Calculated properties

Q: What does r²SCAN give for Na5LiAl2F12 (space group #146)?
A: The static relative permittivity is 8.